SevenNet-l3i5 (machine-learned potential) predicts that Ba2TiO3F2 [P4/nmm] (remark: without LO-TO splitting) has a top optical phonon of 868 cm-1.

r²SCAN gives Sc6Bi2SbS3 [C2/m] a density of 5.768 g/cm³, a mean distance to the nearest neighbour of 2.718 Å, a lattice constant a of 6.749 Å, a lattice constant b of 11.69 Å, a lattice constant c of 6.983 Å and a β of the conventional cell of 108.8 °.

r2SCAN+rVV10 predicts that PbS2 [P63mc] has a lattice constant a of 3.824 Å, a lattice constant c of 11.49 Å, a density of 6.191 g/cm³ and a mean distance to the nearest neighbour of 2.687 Å.

r2SCAN-L gives PbOsF6 [R-3] a largest spin moment on one atom of 1.562 μB.